DFT results

Formula; Case; Theory; Remark; Result
Mg at the fcc Cu Σ27(115)[1-10] symmetric tilt grain boundary; solute concentration at the boundary of 1 atom/1.00 nm²; DFT-r2SCAN; only its sign was checked against measurements; "change in Griffith work of interfacial separation per solute atom (Rice-Wang, negative if embrittling), solute at the energetically preferred site on either fracture surface -0.32 eV; Δ(2γ_int), solute at its most stable site on either fracture surface -0.05 J/m2"
W replacing Co at the Σ3 (112)[1-10] symmetrical tilt grain boundary in C1 CoSi2; solute concentration at the boundary of 1 atom/1.04 nm²; DFT-PBEsol; "not checked against measurements; the fracture surfaces are metastable; a lower, rearranged form isn't counted"; change in Griffith work of interfacial separation per solute atom (Rice-Wang, negative if embrittling), solute at the energetically preferred site on either fracture surface -0.50 eV
Ge-doped Rh Σ5 (210)[001] symmetric tilt grain boundary (fcc); solute concentration at the boundary of 1 atom/0.81 nm²; RPBE; only its sign in r2SCAN was checked against measurements; Rice-Wang change in cleavage work per impurity atom (negative when embrittling), impurity left in place on cleavage -0.71 eV
Nb at the hcp Ru Σ13 (31-40)[0001] symmetric tilt boundary; solute concentration at the boundary of 1 atom/0.83 nm²; DFT-r2SCAN; "only its sign was checked against measurements; the host has moments that may be an artifact"; "change in Griffith work of interfacial separation per solute atom (Rice-Wang, negative if embrittling), solute at the energetically preferred site on either fracture surface 0.26 eV; Δ(2γ_int), solute at its most stable site on either fracture surface 0.05 J/m2"
Ge solute atom at the Σ3 (112) symmetric tilt grain boundary about [1-10] in fcc Ir; solute concentration at the boundary of 1 atom/0.72 nm²; DFT-r2SCAN; only its sign was checked against measurements; "Rice-Wang change in cleavage work per impurity atom (negative when embrittling), impurity left in place on cleavage -1.67 eV; ΔW_sep (solute at its as-cleaved surface site) -0.37 J/m2"
Ti substituting for Si at the coincidence interface of tetragonal WSi2(110) with Ti-terminated TiN(111); solute coverage 1 atom per 0.71 nm², 4:9 coincidence cell, 0.2° rotation, TiN strained 1.2% and 0.4%; DFT-PBEsol; "the same calculation in r2SCAN missed its lab check; an idealized interface, with no sites tried inside the TiN; the conductor would break within itself first"; free-surface minus interface segregation energy per solute atom (Rice-Wang, negative = embrittling), with the solute on the TiN fracture surface 2.18 eV